zinc-blende GaN [F-43m] by MPB, on r2SCAN with the gap of HSE06 -> minimum waveguide pitch (two guides, λ = 532 nm) 714 nm
Ba8HfTi7O24 [I4mm, tetragonal] by MPB, on r2SCAN with the gap of HSE06 -> minimum waveguide pitch (two guides, λ = 532 nm) 721 nm
Pb4Hf3TiO12 [Pc] by MPB, on r2SCAN with the gap of HSE06 -> minimum waveguide pitch (two guides, λ = 532 nm) 683 nm
Ba3Pb3Ti5GeO18 [Cm, monoclinic] by MPB, on r2SCAN with the gap of HSE06 -> minimum waveguide pitch (two guides, λ = 532 nm) 708 nm